DFT results

GGA-PBE predicts that ordered Sn₀.₂₅Si₀.₇₅O₂ in Cmmm has a density of 5.032 g/cm³ and a mean distance to the nearest neighbour of 1.820 Å.

GGA-PBEsol gives SnSi4 in C2 a density of 3.421 g/cm³, a mean distance to the nearest neighbour of 2.398 Å, a lattice constant a of 12.57 Å, a lattice constant b of 5.648 Å, a lattice constant c of 8.894 Å and a β of the conventional cell of 134.8 °.

LDA gives NaTaO3 in P4/mbm (at 8 GPa) a density of 7.619 g/cm³, a mean distance to the nearest neighbour of 2.033 Å and a shortest distance from Ta to another atom of 1.946 Å. When NaTaO3 (Pnma) at ambient pressure is measured, the density is 7.127 g/cm³ (single crystal).

GGA-PBEsol gives TaVS5 in I4mm (at 8 GPa) a density of 4.374 g/cm³, a mean distance to the nearest neighbour of 2.148 Å, a shortest distance from S to its first shell of neighbours of 2.004 Å, a longest distance from S to its first shell of neighbours of 2.330 Å and a change in volume of -31.49 %.

GGA-PBE predicts that LaScF₆ in P-3m1 has a density of 4.054 g/cm³, a mean distance to the nearest neighbour of 2.231 Å, a lattice constant a of 4.021 Å, a lattice constant c of 8.713 Å and a mean distance from the La site to its 8 nearest neighbours of 2.391 Å.

rev-vdW-DF2 gives Mn₂BiCl in P4mm a density of 6.365 g/cm³, a mean distance to the nearest neighbour of 2.510 Å, a lattice constant a of 3.892 Å, a lattice constant c of 6.101 Å and a mean distance from the Bi site to its 4 nearest neighbours of 2.737 Å.

GGA-PBE predicts that Ti₄PtAl₇ in Pmmm has a density of 5.042 g/cm³, a mean distance to the nearest neighbour of 2.770 Å, a lattice constant a of 3.910 Å, a lattice constant b of 3.960 Å, a lattice constant c of 12.24 Å and a mean distance from the Pt site to its 12 nearest neighbours of 2.803 Å.

GGA-PBE predicts that antifluorite Li₂Se (+0.5% biaxial strain parallel to (110)) has a density of 2.826 g/cm³, a mean distance to the nearest neighbour of 2.602 Å, a shortest distance from Se to its first shell of neighbours of 2.602 Å, a longest distance from Se to its first shell of neighbours of 2.612 Å and a strain normal to the (110) plane of -0.227 %. Measurements on unstrained Li2Se (Fm-3m) find a density of 2.91 g/cm³.

GGA-PBEsol gives Bi in Fm-3m a density of 11.48 g/cm³, a mean distance to the nearest neighbour of 3.496 Å, a lattice constant a of 4.945 Å and a mean distance from the Bi site to its 12 nearest neighbours of 3.496 Å. As measured, Bi (trigonal, R-3m) has a density of 9.75 g/cm³ (298 K).

GGA-PBE gives Pb₃C₂Ge in C222₁ a density of 8.588 g/cm³, a mean distance to the nearest neighbour of 2.410 Å, a lattice constant a of 5.771 Å, a lattice constant b of 16.84 Å, a lattice constant c of 5.716 Å and a mean distance from the Pb site to its first shell of neighbours of 2.375 Å.

GGA-PBE predicts that La3C2I in P-3m1 has a density of 6.173 g/cm³, a mean distance to the nearest neighbour of 2.790 Å, a lattice constant a of 3.953 Å, a lattice constant c of 11.28 Å and a mean distance from the La site to its first shell of neighbours of 2.730 Å.

GGA-PBEsol predicts that ScPb₂AsO₆ in P4/mmm has a density of 8.413 g/cm³, a mean distance to the nearest neighbour of 2.071 Å, a lattice constant a of 4.005 Å, a lattice constant c of 7.755 Å and a mean distance from the Sc site to its 6 nearest neighbours of 2.045 Å.

GGA-PBEsol gives Cd₂PF in R-3m (pressurized to 5 GPa) a density of 7.435 g/cm³, a mean distance to the nearest neighbour of 2.709 Å, a shortest distance from F to its first shell of neighbours of 2.708 Å, a longest distance from F to its first shell of neighbours of 2.708 Å and a change in volume of -12.88 %.

r²SCAN gives Al₃Ta₂N₃O₄ in I-4m2 a density of 6.443 g/cm³, a mean distance to the nearest neighbour of 1.970 Å, a lattice constant a of 4.011 Å, a lattice constant c of 17.59 Å and a mean distance from the Al site to its first shell of neighbours of 2.674 Å.

r²SCAN gives Ba3Sn2TiO9 in P4/mmm a density of 6.800 g/cm³, a mean distance to the nearest neighbour of 2.192 Å, a lattice constant a of 4.096 Å, a lattice constant c of 12.25 Å and a mean distance from the Sn site to its 6 nearest neighbours of 2.061 Å.

GGA-PBEsol gives LaBiAl2O6 in I-42m a density of 7.702 g/cm³, a mean distance to the nearest neighbour of 2.016 Å, a lattice constant a of 5.311 Å, a lattice constant c of 7.610 Å and a mean distance from the Bi site to its 8 nearest neighbours of 2.554 Å.

GGA-PBEsol gives CsRbCuInCl₆ in F-43m a density of 3.985 g/cm³, a mean distance to the nearest neighbour of 2.697 Å, a lattice constant a of 10.05 Å and a mean distance from the Cu site to its 6 nearest neighbours of 2.473 Å.

GGA-PBE predicts that ordered Ta₀.₇₅Nb₀.₂₅C in Pmm2 has a density of 12.22 g/cm³, a mean distance to the nearest neighbour of 2.273 Å, a lattice constant a of 3.053 Å, a lattice constant b of 5.754 Å, a lattice constant c of 5.290 Å and a mean distance from the C site to its 6 nearest neighbours of 2.275 Å.

GGA-PBE predicts that TiSi₂ in Fm-3m has a density of 3.285 g/cm³, a mean distance to the nearest neighbour of 2.575 Å, a lattice constant a of 5.947 Å and a mean distance from the Ti site to its 8 nearest neighbours of 2.575 Å. Measurements on TiSi2 (orthorhombic, Fddd) find a density of 4 g/cm³.

GGA-PBEsol gives MoP in F-43m a density of 5.468 g/cm³, a mean distance to the nearest neighbour of 2.322 Å, a lattice constant a of 5.362 Å and a shortest distance from Mo to another atom of 2.322 Å. When MoP (hexagonal, P-6m2) is measured, the density is 7.34 g/cm³ (298 K).

r²SCAN gives NaBiSe₂ in R-3m a density of 6.033 g/cm³, a mean distance to the nearest neighbour of 2.976 Å, a lattice constant a of 4.197 Å, a lattice constant c of 21.10 Å and a mean distance from the Na site to its 6 nearest neighbours of 3.032 Å. Experiment gives NaBiSe2 (NaCl type, disordered cations, Fm-3m) a density of 6.4 g/cm³ (powder, pycnometer).

GGA-PBEsol gives CeRhZn₂In₃ in P-4m2 a density of 8.150 g/cm³, a mean distance to the nearest neighbour of 2.786 Å, a lattice constant a of 4.523 Å, a lattice constant c of 7.152 Å and a mean distance from the Zn site to its 11 nearest neighbours of 3.038 Å.

r²SCAN predicts that Zn3Bi2 in Pn-3m has a density of 7.476 g/cm³, a mean distance to the nearest neighbour of 2.808 Å, a lattice constant a of 6.486 Å and a mean distance from the Bi site to its 6 nearest neighbours of 2.808 Å.

rev-vdW-DF2 gives SnCuO₂ in Imma a density of 5.188 g/cm³, a mean distance to the nearest neighbour of 2.024 Å, a lattice constant a of 5.360 Å, a lattice constant b of 5.457 Å, a lattice constant c of 9.378 Å and a mean distance from the Cu site to its 4 nearest neighbours of 1.948 Å.